Simulation summary

Task: estimate the PBEsol on r2SCAN geometries result for dissolved Be in hexagonal VN (P-6m2) (chemical-potential range limited by precipitation of the pure elements or by vacancies forming spontaneously, without other compounds as competing phases) (remark: the same calculation in r2SCAN missed its lab check; a structure wasn't relaxed in its final electronic state; this route is in doubt).
Answer: activation energy for V-vacancy-mediated diffusion at equilibrium under V-rich conditions, referenced to the most stable site 8.01 eV, activation energy for N-vacancy-mediated diffusion at equilibrium under V-rich conditions, referenced to the most stable site 5.13 eV, activation energy for V-vacancy-mediated diffusion at equilibrium under N-rich conditions, referenced to the most stable site 3.62 eV and activation energy for N-vacancy-mediated diffusion at equilibrium under N-rich conditions, referenced to the most stable site 11.76 eV